First-principles data

Crystal	Case	Functional	Remark	Result
gas-phase reaction SiH3(CH2SiMe3) → SiH3 + CH2SiMe3	-	PBE0-D3(BJ)	-	ΔH_diss(298 K) of the bond 357.4 kJ mol⁻¹; ΔrS(298 K, 1 bar) 178 J/(mol K)
gas-phase reaction SiF3(StBu) → SiF3 + StBu	-	CCSD(T)//PBE0-D3(BJ)	not checked against measurements	ΔH_diss(298 K) of the bond 393.3 kJ mol⁻¹
the gas-phase reaction SbMe2(NHtBu) → SbMe2 + NHtBu	-	ωB97M(2)//PBE0-D3(BJ)	not checked against measurements	ΔH_diss(298 K) of the bond 259.4 kJ mol⁻¹
gas-phase reaction ReBr → Re + Br	-	ωB97M(2)//PBE0-D3(BJ)	a ground state's spin is unsure	ΔH_diss(298 K) of the bond 248.1 kJ mol⁻¹
gas-phase reaction WOF4(OH2) → WOF4 + H2O	-	ωB97M-V//PBE0-D3(BJ)	this method missed its lab check	ΔH_diss(298 K) of the bond 72.4 kJ mol⁻¹; reaction Gibbs energy, ΔrG, at T = 298 K and p = 1 bar 35 kJ mol⁻¹; reaction Gibbs energy, ΔrG, at T = 500 K and p = 1 bar 10 kJ mol⁻¹; reaction Gibbs energy, ΔrG, at T = 700 K and p = 1 bar -15 kJ mol⁻¹
the gas-phase reaction Mo(CO)5(PH3) → Mo(CO)5 + PH3	-	PBE0-D3(BJ)	this method missed its lab check	ΔH_diss(298 K) of the bond 145.6 kJ mol⁻¹; ΔrS(298 K, 1 bar) 124 J/(mol K)
the gas-phase reaction Ga(NHMe)3 → Ga(NHMe)2 + NHMe	-	CCSD(T)//PBE0-D3(BJ)	not checked against measurements	ΔH_diss(298 K) of the bond 347.2 kJ mol⁻¹
gas-phase reaction ZnI2 → ZnI + I	-	CCSD(T)//PBE0-D3(BJ)	-	ΔH_diss(298 K) of the bond 314.7 kJ mol⁻¹
gas-phase reaction TiCl2(NMe2)2 → TiCl(NMe2)2 + Cl	-	CCSD(T)//PBE0-D3(BJ)	-	ΔH_diss(298 K) of the bond 448.7 kJ mol⁻¹
the gas-phase reaction LaCp3(CO) → LaCp3 + CO	-	r²SCAN-D4//PBE0-D3(BJ)	not checked against measurements	ΔH_diss(298 K) of the bond 46.0 kJ mol⁻¹
gas-phase reaction Ir(acac)(C4H6) → Ir(C4H6) + acac	C4H6: butadiene, acac: acetylacetonato	ωB97M(2)//PBE0-D3(BJ)	not checked against measurements	ΔH_diss(298 K) of the bond 521.3 kJ mol⁻¹
gas-phase reaction TaCl4 → TaCl3 + Cl	-	CCSD(T)//PBE0-D3(BJ)	a ground state's spin is unsure	ΔH_diss(298 K) of the bond 409.5 kJ mol⁻¹